Computed values

| crystal | space group | method | remark | result |
|---|---|---|---|---|
| monoclinic Ag3 Au6 Ga1 | P21/m, #11 | r2SCAN meta-GGA | - | states at the Fermi level per eV per atom of its element (Ag 4d) 0.044; states at the Fermi level per eV per atom of its element (Au 5d) 0.091; states at the Fermi level per eV per atom of its element (Ga 4s) 0.16; states at the Fermi level per eV per atom of its element (Ga 4p) 0.40 |
| Cs3YSc2Te6 | C2/m | r2SCAN+rVV10 shifted to the HSE06 gap | - | calculated onset above band gap 0.71 eV; onset of direct absorption at 10 per μm 2.50 eV; direct absorption at 589 nm 0.00 per μm; efficiency of an ideal solar cell 0.5 μm thick by direct absorption 9.8 % |
| cubic aurous sulfide (Au2S) | Pn-3m, #224 | r2SCAN shifted to the HSE06 gap | - | onset of direct absorption at 10 per μm 3.46 eV; direct absorption at 589 nm 0.00 per μm; efficiency of an ideal solar cell 0.5 μm thick by direct absorption 5.8 % |
| orthorhombic Ba6 S4 Sb1 | Cmcm, #63 | r2SCAN+rVV10 | metallic, and in good metals electrons carry most of the heat | bulk over shear modulus 1.81; longitudinal sound speed 3.73 km/s; transverse sound speed 2.10 km/s; mean sound speed 2.34 km/s; Debye temperature 211 K; minimum lattice thermal conductivity 0.40 W/(m K) |
| orthorhombic Al1 Ba2 In1 Se5 | Cmc21, #36 | r2SCAN+SOC | - | valence spin splitting 0.00 meV; valence spin splitting coefficient α 0.16 eV Å; conduction spin splitting 0.00 meV; conduction spin splitting coefficient α 0.08 eV Å |
| tetragonal As2 Ba1 Pd2 | I4/mmm, #139 | r2SCAN meta-GGA | - | mean Bader basin volume (Ba) 24.4 Å³; mean Bader basin volume (Pd) 20.1 Å³; mean Bader basin volume (As) 20.8 Å³ |
| orthorhombic As4 Cs2 Sn1 Zn3 | C222, #21 | r2SCAN+rVV10 | - | nearest neighbours (Zn–As) 2.57 Å; nearest neighbours (Sn–As) 2.64 Å; nearest neighbours (Cs–As) 3.70 Å |
| monoclinic Cu1 Sr1 Te3 Y1 | P21/m, #11 | r2SCAN+rVV10 | - | electron mass (along b) 0.26 m_e; electron mass (at 2° from a) 0.36 m_e; electron mass (at 2° from the normal to the ab plane) 8.3 m_e |